{"compound": "RuO3", "space_group": "R-3c", "method": "r²SCAN", "density ρ [g/cc]": 5.65, "cohesive energy Ec [eV per atom]": 4.48, "density of states at the Fermi level [per eV per atom]": 0.441}
{"compound": "Al4Ge3", "space_group": "P-4", "method": "r²SCAN", "density ρ [g/cc]": 4.06, "energy relative to competing phases [meV/atom]": 28, "cohesive energy Ec [eV per atom]": 3.69, "density of states at the Fermi level [per eV per atom]": 0.22}
{"compound": "ScNiAg3Bi3", "space_group": "Pmmn", "method": "r2SCAN+rVV10", "density ρ [g/cc]": 9.98, "energy relative to competing phases [meV/atom]": 93, "cohesive energy Ec [eV per atom]": 3.46, "density of states at the Fermi level [per eV per atom]": 0.32}
{"compound": "2H-BaMnO3", "space_group": "P63/mmc", "method": "r2SCAN+U", "density ρ [g/cc]": 5.82, "energy relative to competing phases [meV/atom]": -25, "observed": "BaMnO3 (β, hexagonal, P63/mmc): density 6.07 g/cm³ (pycnometry)"}
{"compound": "Sr2SnWO6", "space_group": "P21/c", "method": "r²SCAN", "density ρ [g/cc]": 6.52, "energy relative to competing phases [meV/atom]": 170, "cohesive energy Ec [eV per atom]": 5.69}
{"compound": "Ba2FeN2", "space_group": "C2/m", "method": "r²SCAN", "density ρ [g/cc]": 5.63, "cohesive energy Ec [eV per atom]": 4.31}
{"compound": "NiSe2", "space_group": "P63/mmc", "method": "r2SCAN+rVV10", "density ρ [g/cc]": 5.95, "cohesive energy Ec [eV per atom]": 3.73, "density of states at the Fermi level [per eV per atom]": 0.458, "observed": "NiSe2 (Pa-3): density 6.7948 g/cm³ (300 K)"}
{"compound": "SrAu4S3", "space_group": "I4/m", "method": "r²SCAN", "density ρ [g/cc]": 7.47, "energy relative to competing phases [meV/atom]": 93, "cohesive energy Ec [eV per atom]": 3.65}
{"compound": "BaSr3Ag4Bi4", "space_group": "P-3m1", "method": "r2SCAN+rVV10", "density ρ [g/cc]": 7.62, "energy relative to competing phases [meV/atom]": 0, "cohesive energy Ec [eV per atom]": 3.30, "density of states at the Fermi level [per eV per atom]": 0.01}
{"compound": "MnO", "space_group": "C2/c", "method": "r²SCAN", "density ρ [g/cc]": 4.75, "energy relative to competing phases [meV/atom]": 43, "cohesive energy Ec [eV per atom]": 4.90, "observed": "MnO (Fm-3m): density 5.39 g/cm³ (single crystal, 298 K), cohesive energy 915.1 kJ/mol (enthalpy of atomisation at 298 K)"}
{"compound": "Sr7LaTi2V6O24", "space_group": "P4mm", "method": "r²SCAN", "density ρ [g/cc]": 5.52, "energy relative to competing phases [meV/atom]": 4, "cohesive energy Ec [eV per atom]": 6.23, "density of states at the Fermi level [per eV per atom]": 0.21}
{"compound": "CaZn2CoTe4", "space_group": "Cm", "method": "r²SCAN", "density ρ [g/cc]": 5.60, "energy relative to competing phases [meV/atom]": 83, "cohesive energy Ec [eV per atom]": 3.07, "density of states at the Fermi level [per eV per atom]": 0.15}
{"compound": "MoCuSi2", "space_group": "Cm", "method": "r²SCAN", "density ρ [g/cc]": 6.94, "energy relative to competing phases [meV/atom]": 32, "cohesive energy Ec [eV per atom]": 5.04, "density of states at the Fermi level [per eV per atom]": 0.17}
{"compound": "La4BiO4I", "space_group": "Cmmm", "method": "r²SCAN", "density ρ [g/cc]": 6.86, "energy relative to competing phases [meV/atom]": -54, "cohesive energy Ec [eV per atom]": 6.16}
{"compound": "Mn4Ir2Zn2C", "space_group": "P4/mmm", "method": "r²SCAN", "density ρ [g/cc]": 10.64, "energy relative to competing phases [meV/atom]": 101, "cohesive energy Ec [eV per atom]": 4.38, "density of states at the Fermi level [per eV per atom]": 0.50}
{"compound": "V4Pt5Ge5", "space_group": "I-4", "method": "r²SCAN", "density ρ [g/cc]": 10.33, "energy relative to competing phases [meV/atom]": 45, "cohesive energy Ec [eV per atom]": 5.19}
{"compound": "Hf6Ge", "space_group": "P1", "method": "r²SCAN", "density ρ [g/cc]": 12.88, "energy relative to competing phases [meV/atom]": 54, "cohesive energy Ec [eV per atom]": 6.26, "density of states at the Fermi level [per eV per atom]": 0.59}
{"compound": "VO", "space_group": "C2/m", "method": "r2SCAN+U", "density ρ [g/cc]": 5.55, "energy relative to competing phases [meV/atom]": 25, "observed": "VO (Fm-3m): density 5.76 g/cm³ (288 to 298 K)"}
{"compound": "Cu3OsO6", "space_group": "Ia-3", "method": "r2SCAN+U", "density ρ [g/cc]": 7.38, "energy relative to competing phases [meV/atom]": 51, "density of states at the Fermi level [per eV per atom]": 0.35}
{"compound": "RbSc3In3(NO2)F20", "space_group": "P-1", "method": "r²SCAN", "density ρ [g/cc]": 3.58, "energy relative to competing phases [meV/atom]": 17, "cohesive energy Ec [eV per atom]": 4.69}
{"compound": "Zn2(CO3)S", "space_group": "Pccn", "method": "r2SCAN+rVV10", "density ρ [g/cc]": 3.79, "energy relative to competing phases [meV/atom]": 80, "cohesive energy Ec [eV per atom]": 4.60}
{"compound": "LuGaHfO5", "space_group": "P2/m", "method": "r²SCAN", "density ρ [g/cc]": 7.75, "cohesive energy Ec [eV per atom]": 6.71}
{"compound": "MgSn5N4", "space_group": "Pmm2", "method": "r2SCAN+rVV10", "density ρ [g/cc]": 4.89, "energy relative to competing phases [meV/atom]": 95, "cohesive energy Ec [eV per atom]": 3.97, "density of states at the Fermi level [per eV per atom]": 0.08}
{"compound": "La3Al7", "space_group": "Cmcm", "method": "r²SCAN", "density ρ [g/cc]": 4.11, "energy relative to competing phases [meV/atom]": 19, "cohesive energy Ec [eV per atom]": 4.19, "density of states at the Fermi level [per eV per atom]": 0.44}